With r2SCAN meta-GGA, we obtain for Mn3Pd4Zn [I4/mmm] an average QTAIM atomic volume of Mn of 11.3 Å3, an average QTAIM atomic volume of Pd of 17.7 Å3 and an average QTAIM atomic volume of Zn of 11.8 Å3.
Calculations on tetragonal CrGeHf [I4/mmm] with r2SCAN meta-GGA yield an average QTAIM atomic volume of Hf of 15.4 Å3, an average QTAIM atomic volume of Cr of 13.1 Å3 and an average QTAIM atomic volume of Ge of 21.9 Å3.
With r²SCAN+rVV10, we obtain for orthorhombic Ca$_{2}$Se$_{5}$Sn$_{2}$ [Cmc2$_{1}$] an average QTAIM atomic volume of Ca of 14.8 Å3, an average QTAIM atomic volume of Sn of 22.4 Å3 and an average QTAIM atomic volume of Se of 33.9 Å3.
Calculations on orthorhombic CsF$_{4}$Sb [Pbam] with r2SCAN meta-GGA yield an average QTAIM atomic volume of Cs of 34.6 Å3, an average QTAIM atomic volume of Sb of 19.7 Å3 and an average QTAIM atomic volume of F of 16.2 Å3.